DFT results

| Compound | Space group | Method | Result |
|---|---|---|---|
| Co(VO)2(PO4)2 | P21/c | r²SCAN+U | mean electron effective mass 19.00 electron masses |
| Ag2CaSe2 | P-3m1 | r²SCAN shifted to the HSE06 gap | refractive index at long wavelengths 2.63; electronic permittivity 6.92; refractive index at 589 nm 2.84; birefringence at long wavelengths 0.110; birefringence at 589 nm 0.162; onset of direct absorption at 1 per μm 1.57 eV |